Simulation summary

Formula, Space group, Theory, Remark, Energy of mixing from CaRhFeP2 and CaRhFeAs2 in the I-4m2 structure [meV/atom]
Fe₂Rh₂Ca₂As₃P, C2, LDA, doubtful: it includes the strain energy of another functional's geometry, 1.325